Q: What does r2SCAN give for GeSi (Pmma)?
A: The mean Ge Bader volume is 22.7 Å^3 and the mean Si Bader volume is 20.0 Å^3.

Q: What does r2SCAN give for Ba4AgAu2 (Pnma)?
A: The Fermi-level DOS including spin-orbit effects is 0.62 per eV per atom.

Q: What does r2SCAN give for MoNi4Cu2 (Cmmm)?
A: The main component Vzz of the EFG tensor at Mo is -5.22 ×10²¹ V/m², the quadrupole asymmetry parameter for molybdenum is 0.65, the magnitude of the Mo quadrupole coupling constant is 2.78 MHz, the highest zero-field quadrupole resonance frequency of the Mo nuclei is 0.779 MHz, the main component Vzz of the EFG tensor at Cu is 1.43 ×10²¹ V/m² and the quadrupole asymmetry parameter for copper is 0.15.

Task: estimate the r2SCAN result for Ru2As3 (C2/m).
Answer: absorptive part of the interband relative permittivity at 3 eV 17 and absorptive part of the interband relative permittivity at 5 eV 16

Q: What does r²SCAN+rVV10 give for C12H16O7 (P-1)?
A: The shortest C–H distance is 1.09 angstrom and the shortest C–O distance is 1.21 angstrom.

Q: What does r2SCAN give for Li3Er2ScSe6 (C2/m)?
A: The splitting of the top two valence bands is 0.00 eV.

Q: What does HSE06 give for Sr4V3O10 (Immm)?
A: The maximum magnitude of the atomic-sphere moment μ(V) is 0.79 μ_B.

Task: estimate the r2SCAN result for Ca2Ni4AlP3 (P-4m2).
Answer: main component Vzz of the EFG tensor at Ca -1.52 ×10²¹ V/m², quadrupole asymmetry parameter for calcium 0.69, magnitude of the Ca quadrupole coupling constant 1.50 MHz, highest zero-field quadrupole resonance frequency of the Ca nuclei 0.305 MHz, main component Vzz of the EFG tensor at Al -3.07 ×10²¹ V/m² and quadrupole asymmetry parameter for aluminum 0.00

Task: estimate the r²SCAN+U result for Na6Ni3MnSb2O12 (P2).
Answer: E_form -1.8 eV/atom

Q: What does r2SCAN give for MgTiRhAl (F-43m)?
A: The B/G is 2.09, the compressional wave velocity is 6.44 km/s, the transverse sound velocity is 3.48 km/s, the average sound speed v_avg is 3.89 km/s, the Debye temperature (ΘD) is 468 K and the amorphous limit of the lattice thermal conductivity is 1.2 W/(m K).

Task: estimate the r²SCAN+rVV10 shifted to the HSE06 gap result for C32H16GeI2N8 (P-1).
Answer: refractive index in the long-wavelength limit 2.49, ε_inf 6.19, real refractive index (589 nm) 1.28, long-wavelength birefringence 1.089, Δn(589 nm) 1.008 and direct-transition absorption onset at α = 1 × 10⁴ cm⁻¹ 1.40 eV

Task: estimate the r2SCAN result for Y4Pd12Ga (Im-3m).
Answer: absorptive part of the interband relative permittivity at 0.5 eV 24, absorptive part of the interband relative permittivity at 0.75 eV 11, absorptive part of the interband relative permittivity at 1 eV 29, absorptive part of the interband relative permittivity at 1.25 eV 37, absorptive part of the interband relative permittivity at 1.5 eV 28 and absorptive part of the interband relative permittivity at 2 eV 27